First-principles data

We ran r2SCAN on Hf4Ir4Co2Ni2Al3Ga (space group No. 42) (remark: doubtful: it includes the strain energy of another functional's geometry) and found that its energy of mixing from Hf2Ir2CoNiAl2 and Hf2Ir2CoNiGa2 in the P-4m2 structure is -1.472 meV/atom.
When Hf2Ir2CoNiAlGa (space group No. 24) is calculated with r2SCAN (remark: doubtful: it includes the strain energy of another functional's geometry), the energy of mixing from Hf2Ir2CoNiAl2 and Hf2Ir2CoNiGa2 in the P-4m2 structure is -2.593 meV/atom.